DFT results

Formula	Symmetry	Case	Functional	Harmonic mean of the directional hole effective masses [m_0]
In₃Ga₅Se₄S₄	Pm, No. 6	nanosheet, 1L	DFT (r2SCAN)	2.915